First-principles data

1. Ra2AuInO4 (space group P4/mmm), +0.75% biaxial strain in the (110) plane: r2SCAN+D3(BJ) strain energy E_s 1.249 meV atom⁻¹, mean in-plane normal stress in the tension-positive convention 1.396 GPa
2. HfTiO4 (space group I41md), +2.4% uniaxial strain along [001]: rev-vdW-DF2 strain energy E_s 7.476 meV atom⁻¹, uniaxial stress (tension positive) 8.693 GPa
3. Ruddlesden-Popper dibarium stannate, -1% uniaxial strain along [001]: r2SCAN strain energy E_s 0.907 meV atom⁻¹, uniaxial stress (tension positive) -1.664 GPa
4. zinc blende cadmium(II) telluride, +1% uniaxial strain along [111]: r2SCAN strain energy E_s 0.491 meV atom⁻¹, uniaxial stress (tension positive) 0.521 GPa
5. MgZn4Se2Te3 (space group I-4m2), -1.2% uniaxial strain along [001]: SevenNet-l3i5 (machine-learned potential) strain energy E_s 0.341 meV atom⁻¹, uniaxial stress (tension positive) -0.318 GPa
6. ordered InSe0.75S0.25 (space group R3m), +0.5% uniaxial strain along [11-20]: MACE-MPA-0+D3(BJ) (machine-learned potential) strain energy E_s 0.126 meV atom⁻¹, uniaxial stress (tension positive) 0.277 GPa
7. fcc Ir (space group Fm-3m), +1.6% biaxial strain in the (111) plane: GFN1-xTB (tight binding) strain energy E_s 9.028 meV atom⁻¹, mean in-plane normal stress in the tension-positive convention 5.588 GPa
8. In4Se5S (space group Cm), -2.4% uniaxial strain along [010]: PET-OMat-S+D3(BJ) (machine-learned potential) strain energy E_s 3.987 meV atom⁻¹, uniaxial stress (tension positive) -2.166 GPa
9. zinc blende magnesium telluride, +2% uniaxial strain along [001], other dimensions held: PET-MAD-S 1.6 (machine-learned potential) strain energy E_s 1.951 meV atom⁻¹, uniaxial stress (tension positive) 0.876 GPa
10. half-Heusler TiIrAs (space group F-43m), +1% biaxial strain in the (001) plane: PET-OMAD-S+D3(BJ) (machine-learned potential) strain energy E_s 1.757 meV atom⁻¹, mean in-plane normal stress in the tension-positive convention 1.773 GPa
11. CaMo2O5 (space group P21/m), -1.5% biaxial strain in the (100) plane: HSE03 strain energy E_s 4.949 meV atom⁻¹, mean in-plane normal stress in the tension-positive convention -4.251 GPa
12. gold monosulfide (AuS) (space group C2/m), -1.5% biaxial strain in the (100) plane: rev-vdW-DF2 strain energy E_s 2.282 meV atom⁻¹, mean in-plane normal stress in the tension-positive convention -1.104 GPa